Simulation summary

| compound | symmetry | system | theory | remark | result |
|---|---|---|---|---|---|
| tetragonal yttrium tantalate (YTaO$_4$) | I4$_1$/amd | fixed YVO$_4$ cell | r²SCAN | - | mean nearest-neighbour distance 1.885 Å; mean Ta-site bond distance (CN = 4) 1.821 Å |
| hexagonal Ag$_3$Mg | P6$_3$/mmc | fixed PdAg$_3$ cell | r²SCAN | - | mean nearest-neighbour distance 2.860 Å; mean Mg-site bond distance (CN = 12) 2.864 Å |
| rhombohedral BiAlZn$_2$O$_6$ | R3 | biaxially strained by -3% in the (11$\bar{2}$0) plane, cell otherwise fixed | r²SCAN | - | mean nearest-neighbour distance 1.923 Å; shortest bond length from Zn to its first coordination sphere 1.960 Å |
| monoclinic RbHBrI | Pm | fixed CsHBrI cell | r²SCAN | - | mean nearest-neighbour distance 2.213 Å; mean Rb-site bond distance (CN = 10) 3.830 Å |
| trigonal CaAl$_2$SiSn | P3m1 | fixed SrAl$_2$SiSn cell | r²SCAN | - | mean nearest-neighbour distance 2.738 Å; mean Ca-site bond distance (CN = 6) 3.242 Å |
| Ba5Te3SSe | Cm | +5.4% shear strain between [001] and [010] | HSE | - | mean nearest-neighbour distance 3.289 Å; shortest bond length from Ba to its first coordination sphere 3.181 Å; largest Ba–ligand distance in the first coordination shell 3.587 Å |
| LuZn | Pm-3m | on the lattice of ZrZn | r²SCAN | - | mean nearest-neighbour distance 2.878 Å; mean Lu-site bond distance (CN = 8) 2.878 Å |
| trigonal AlIn$_5$P$_6$ | P3m1 | fixed In$_5$AlAs$_6$ cell | r²SCAN | - | mean nearest-neighbour distance 2.588 Å; mean P-site bond distance (CN = 4) 2.615 Å |
| rhombohedral ordered In$_{0.5}$Al$_{0.5}$P$_{0.75}$As$_{0.25}$ | R3m | +2% [0001] uniaxial strain, lateral dimensions fixed | r²SCAN | - | mean nearest-neighbour distance 2.463 Å; shortest bond length from In to its first coordination sphere 2.531 Å; largest In–ligand distance in the first coordination shell 2.596 Å |
| orthorhombic TiCd$_2$Se$_2$S$_2$ | Fmm2 | fixed Cd$_2$SnSe$_2$S$_2$ cell | r²SCAN | - | mean nearest-neighbour distance 2.394 Å; mean Ti-site bond distance (CN = 4) 2.339 Å |
| monoclinic Bi$_2$Au$_2$Ba | P2$_1$/m | fixed BaAu$_2$Sb$_2$ cell | GGA-PBEsol | - | mean nearest-neighbour distance 2.857 Å; average distance from the Bi site to its first coordination shell 2.821 Å |
| PbGeO4 | I41md | on the lattice of SnGeO4 | r²SCAN | - | mean nearest-neighbour distance 1.871 Å; mean Pb-site bond distance (CN = 6) 2.079 Å |
| orthorhombic Cu$_5$Rh | Cmmm | shear strain of +3.6% between the [100] and [001] directions | r²SCAN | - | mean nearest-neighbour distance 2.513 Å; shortest bond length from Rh to its first coordination sphere 2.543 Å; largest Rh–ligand distance in the first coordination shell 2.636 Å |
| cubic OsGe | P2$_1$3 | fixed OsSi cell | r²SCAN | - | mean nearest-neighbour distance 2.414 Å; mean Ge-site bond distance (CN = 4) 2.440 Å |
| orthorhombic silver antimony selenide (AgSbSe$_2$) | Pnma | fixed AgSbS$_2$ cell | GGA-PBEsol | - | mean nearest-neighbour distance 2.532 Å; average distance from the Se site to its first coordination shell 2.588 Å |
| tetragonal ordered AgNiAs$_{0.5}$P$_{0.5}$ | P4mm | fixed Rh$_2$Ni$_2$AsP cell | r²SCAN | - | mean nearest-neighbour distance 2.294 Å; average distance from the Ag site to its first coordination shell 2.726 Å |
| Sr2PdSe | R-3m | on the lattice of Ba2PdSe | r²SCAN | - | mean nearest-neighbour distance 3.286 Å; mean Sr-site bond distance (CN = 6) 3.292 Å |
| orthorhombic hafnium(IV) fluoride (HfF$_4$) | Fdd2 | - | GGA-PBEsol | doubtful | mean nearest-neighbour distance 1.959 Å; lattice parameter b 10.46 Å; lattice constant c 6.005 Å |
| tetragonal CuAg$_2$Nb | P4/mmm | fixed NbRu$_2$Cu cell | r²SCAN | - | mean nearest-neighbour distance 2.673 Å; mean Ag-site bond distance (CN = 12) 2.708 Å |
| CdY3C | Pm-3m | on the lattice of MgY3C | r²SCAN | - | mean nearest-neighbour distance 2.704 Å; mean Cd-site bond distance (CN = 12) 3.531 Å |
| wurtzite MgSe | P63mc | +2.25% uniaxial strain along [1-100], other dimensions held | r²SCAN | - | mean nearest-neighbour distance 2.589 Å; shortest bond length from Mg to its first coordination sphere 2.589 Å; largest Mg–ligand distance in the first coordination shell 2.597 Å |
| rhombohedral VInO$_2$ | R$\bar{3}$m | shear strain of +3% between the [0001] and [1$\bar{1}$00] directions | r²SCAN | - | mean nearest-neighbour distance 2.087 Å; shortest bond length from O to its first coordination sphere 2.012 Å; largest O–ligand distance in the first coordination shell 2.018 Å |
| hexagonal InNi$_2$Ag | P6$_3$/mmc | fixed MgNi$_2$In cell | r²SCAN | - | mean nearest-neighbour distance 2.488 Å; mean Ag-site bond distance (CN = 6) 2.566 Å |
| LuTaO4 | P2/c | +2.4% uniaxial strain along [010], other dimensions held | HSE | - | mean nearest-neighbour distance 1.974 Å; shortest bond length from Lu to its first coordination sphere 2.206 Å; largest Lu–ligand distance in the first coordination shell 3.089 Å |
| Si2CGe | I-42d | -2.25% biaxial strain in the (001) plane, other dimensions held | r²SCAN | - | mean nearest-neighbour distance 2.018 Å; shortest bond length from Ge to its first coordination sphere 2.317 Å; largest Ge–ligand distance in the first coordination shell 2.317 Å |
| hexagonal RbBrF$_2$ | P6$_3$/mmc | biaxially strained by +2% in the (0001) plane, cell otherwise fixed | HSE | - | mean nearest-neighbour distance 2.201 Å; shortest bond length from Br to its first coordination sphere 1.962 Å; largest Br–ligand distance in the first coordination shell 1.962 Å |
| monoclinic TlOsOCl$_4$ | C2/m | biaxially strained by +3% in the (100) plane, cell otherwise fixed | r2SCAN+rVV10 | - | mean nearest-neighbour distance 2.337 Å; shortest bond length from Os to its first coordination sphere 1.896 Å; largest Os–ligand distance in the first coordination shell 1.896 Å |
| tetragonal GaInZnS$_4$ | I$\bar{4}$ | fixed ZnInGaSe$_4$ cell | r²SCAN | - | mean nearest-neighbour distance 2.377 Å; mean S-site bond distance (CN = 3) 2.426 Å |
| InNbO4 | P2/c | +4.5% shear strain between [100] and [010] | HSE | - | mean nearest-neighbour distance 1.939 Å; shortest bond length from O to its first coordination sphere 1.858 Å; largest O–ligand distance in the first coordination shell 2.210 Å |
| orthorhombic V$_2$W$_2$CN$_3$ | Cmmm | fixed Ti$_2$V$_2$CN$_3$ cell | r²SCAN | - | mean nearest-neighbour distance 2.065 Å; mean W-site bond distance (CN = 6) 2.094 Å |
| rhombohedral CrCoF$_6$ | R$\bar{3}$ | fixed CoWF$_6$ cell | GGA-PBEsol | - | mean nearest-neighbour distance 1.883 Å; mean Cr-site bond distance (CN = 6) 1.871 Å |
| monoclinic LaBrClI | Pm | shear strain of +2.25% between the [100] and [010] directions | HSE | - | mean nearest-neighbour distance 3.068 Å; shortest bond length from La to its first coordination sphere 2.916 Å; largest La–ligand distance in the first coordination shell 3.540 Å |